Ca₂ZrIr₄Ga₃ (P4̄m2, no. 115) was studied in DFT-r2SCAN, where its interband ε2 (0.5 eV) equals 56, its interband ε2 (0.75 eV) equals 28, its interband ε2 (1 eV) equals 21, its interband ε2 (1.25 eV) equals 21, its interband ε2 (1.5 eV) equals 23 and its interband ε2 (2 eV) equals 19.
ZrMnAl₂ (Cmcm, no. 63) was studied in DFT-r2SCAN, where its interband ε2 (3 eV) equals 13 and its interband ε2 (5 eV) equals 11.